Crystal & System & Functional & Remark & Excess stress per surface in the direction of the 5.01 Å cell edge (positive values tensile) [N/m] & Excess stress per surface transverse to the 5.01 Å cell edge (positive values tensile) [N/m] & Magnitude of the shear component of the excess stress per face along the 5.01 Å axis [N/m] \\
\hline
polar o-phase (Pca21) HfO$_2$ (101) film with 10 layers of metal ions and vacuum on both sides & polar c axis, bare surfaces & r2SCAN+rVV10 & not checked against measurements; includes the effect of the field from its faces' net charge; it may have no barrier to the lower form; only metastable & -3.30 & 2.66 & 0.11 \\